[rVV10] CHN5O3 (space group Cc), -2.4% uniaxial strain along [001], other dimensions held (remark: doubtful): orientationally averaged effective hole mass (harmonic average) = 4.346 m_e